* trigonal titanium dioxide (P3₂21): rigid-ion Morse (force field) shear modulus (Hill average) 17.83 GPa, Young's modulus (Hill average) 49.98 GPa, elastic constant C11 114.3 GPa, elastic constant C12 59.22 GPa, elastic constant C13 74.90 GPa, elastic constant C33 114.3 GPa [observed: TiO2 (rutile, P42/mnm): shear modulus 112.04 GPa (single crystal, 298 K, Hill average from single-crystal constants, ultrasonic pulse), Young's modulus 293 GPa (isotropic average)]